Simulation summary

Ir4Mg3Zr (space group Im-3m) by PBEsol -> electronic DOS in a window of about ±0.2 eV centered on the Fermi energy 0.303 states/eV per atom
WPd3 (space group I4/mmm) by LDA (VWN) -> electronic DOS in a window of about ±0.2 eV centered on the Fermi energy 0.671 states/eV per atom, avg. Fermi velocity v_F 3.875 10⁵ m/s
AgBaNaSe4V (space group I-4) by MGGAC (remark: doubtful: the run may have ended in a false, metastable or unconverged electronic or spin state) -> electronic DOS in a window of about ±0.2 eV centered on the Fermi energy 0.349 states/eV per atom, spin polarization near E_F 99.66 %, maximum site-projected spin moment 1.274 μB
Ba2LiO6Ru (space group Fm-3m) by SOGGA -> electronic DOS in a window of about ±0.2 eV centered on the Fermi energy 0.529 states/eV per atom, polycrystalline shear modulus in the Voigt-Reuss-Hill approximation 52.33 GPa, modulus of elasticity (Hill average) 133.6 GPa, C11 150.9 GPa, C12 74.19 GPa, C44 64.41 GPa
HfMgPt4Zn2 (space group P4/mmm), lattice fixed to that of MgHfRh4Zn2 by HSE06 -> electronic DOS in a window of about ±0.2 eV centered on the Fermi energy 0.408 states/eV per atom
BiNbTiV (space group I4/mmm) by HISS -> electronic DOS in a window of about ±0.2 eV centered on the Fermi energy 0.334 states/eV per atom
NbNiIrPt (space group Pmmm) by r2SCAN -> electronic DOS in a window of about ±0.2 eV centered on the Fermi energy 0.359 states/eV per atom, avg. Fermi velocity v_F 3.660 10⁵ m/s
HfFeIrIn (space group F-43m), +2.4% biaxial strain in the (110) plane by AM05 -> electronic DOS in a window of about ±0.2 eV centered on the Fermi energy 0.319 states/eV per atom, avg. Fermi velocity v_F 2.340 10⁵ m/s
C2NbZr (space group R-3m) by r2SCAN -> electronic DOS in a window of about ±0.2 eV centered on the Fermi energy 0.306 states/eV per atom, avg. Fermi velocity v_F 6.652 10⁵ m/s, free-carrier plasma energy averaged over all directions 5.705 eV, in-plane Drude plasma frequency 5.594 eV, Drude plasma energy ħω_p along the c axis 5.919 eV, direction-averaged ρλ 10.90 10⁻¹⁶ Ω m²
ZrBiSe (space group Immm), on the lattice of ZrSbSe by MS-PBEl -> electronic DOS in a window of about ±0.2 eV centered on the Fermi energy 0.198 states/eV per atom
Al5CoPt (space group Cm) by HSE06 -> electronic DOS in a window of about ±0.2 eV centered on the Fermi energy 0.255 states/eV per atom
SSnTe (space group C2/m), (100) biaxial strain, ε = +1.6% by LDA -> electronic DOS in a window of about ±0.2 eV centered on the Fermi energy 0.332 states/eV per atom, energy difference ΔE with respect to the unstrained lattice 3.158 meV atom⁻¹, average in-plane stress (tensile positive) 1.178 GPa
Mo3Nb2Ti (space group Cmm2), (100) biaxial strain, ε = +3.6% by HSE06 -> electronic DOS in a window of about ±0.2 eV centered on the Fermi energy 0.809 states/eV per atom, energy difference ΔE with respect to the unstrained lattice 45.84 meV atom⁻¹, average in-plane stress (tensile positive) 11.72 GPa
AsGa3InN3 (space group P3m1), lattice fixed to that of InAl3N3As by BEEF-vdW -> electronic DOS in a window of about ±0.2 eV centered on the Fermi energy 0.113 states/eV per atom
SnTiGe2Te2 (space group P4mm), -1.2% uniaxial strain along [001] by LDA -> electronic DOS in a window of about ±0.2 eV centered on the Fermi energy 0.439 states/eV per atom, energy difference ΔE with respect to the unstrained lattice 0.757 meV atom⁻¹, uniaxial normal stress (compression negative) -1.004 GPa
CrB-type YGe (space group Cmcm), -2.4% uniaxial strain along [100] by PBEsol -> electronic DOS in a window of about ±0.2 eV centered on the Fermi energy 0.534 states/eV per atom, avg. Fermi velocity v_F 4.346 10⁵ m/s, uniaxial normal stress (compression negative) -2.953 GPa
HfLuZr2 (space group Cmmm), lattice fixed to that of ScHfZr2 by WC -> electronic DOS in a window of about ±0.2 eV centered on the Fermi energy 1.332 states/eV per atom, avg. Fermi velocity v_F 4.145 10⁵ m/s
Al5Ta (space group Amm2) by LDA -> electronic DOS in a window of about ±0.2 eV centered on the Fermi energy 0.359 states/eV per atom
Al4Sc5Y (space group P4/mmm) by HSE06 (remark: doubtful: the average over energy may be far from the value at the Fermi level itself, and can even change the other way) -> electronic DOS in a window of about ±0.2 eV centered on the Fermi energy 0.546 states/eV per atom
Al2CuIr (space group Cmme) by WC -> electronic DOS in a window of about ±0.2 eV centered on the Fermi energy 0.084 states/eV per atom
Ir2Ti (space group Cmmm) by rSCAN -> electronic DOS in a window of about ±0.2 eV centered on the Fermi energy 0.562 states/eV per atom
CuRu2W (space group Pmmm) by AM05 -> electronic DOS in a window of about ±0.2 eV centered on the Fermi energy 0.545 states/eV per atom, avg. Fermi velocity v_F 3.601 10⁵ m/s
N2Nb4SSn (space group P-6m2) by TM -> electronic DOS in a window of about ±0.2 eV centered on the Fermi energy 0.715 states/eV per atom
CmNi2 (space group Fd-3m) by HSEsol -> electronic DOS in a window of about ±0.2 eV centered on the Fermi energy 0.235 states/eV per atom, maximum site-projected spin moment 6.774 μB
GaTeY2 (space group R-3m), lattice fixed to that of La2GaTe by optB88-vdW -> electronic DOS in a window of about ±0.2 eV centered on the Fermi energy 0.579 states/eV per atom, avg. Fermi velocity v_F 3.944 10⁵ m/s
CuInSn (space group F-43m) by OFR2 -> electronic DOS in a window of about ±0.2 eV centered on the Fermi energy 0.358 states/eV per atom, avg. Fermi velocity v_F 11.26 10⁵ m/s
MgPtRhSc (space group F-43m) by HSE06 (remark: doubtful) -> electronic DOS in a window of about ±0.2 eV centered on the Fermi energy 0.295 states/eV per atom
Zr2CoNi (space group P21/m), +1% biaxial strain in the (001) plane by SCAN+rVV10 -> electronic DOS in a window of about ±0.2 eV centered on the Fermi energy 0.808 states/eV per atom
In3AsS2 (space group Immm) by MS-PBEl -> electronic DOS in a window of about ±0.2 eV centered on the Fermi energy 0.251 states/eV per atom
Mo2PtTi3 (space group P4/mmm), at 4 GPa by TM -> electronic DOS in a window of about ±0.2 eV centered on the Fermi energy 0.983 states/eV per atom
NbRuMo2 (space group P4/mmm) by r2SCAN+rVV10 -> electronic DOS in a window of about ±0.2 eV centered on the Fermi energy 1.000 states/eV per atom, avg. Fermi velocity v_F 3.913 10⁵ m/s
As2Ga2InN (space group Imm2), shear strain of +3.38% between the [100] and [001] directions by PBEsol -> electronic DOS in a window of about ±0.2 eV centered on the Fermi energy 0.090 states/eV per atom, energy difference ΔE with respect to the unstrained lattice 3.477 meV atom⁻¹, shear stress component 1.662 GPa